First-principles data

According to DD-RSH-CAM with spin-orbit coupling, Pb3S4Sr in R-3m has a calculated energy by which the lowest direct gap exceeds the band gap with the DD-RSH-CAM functional of 0.00 eV.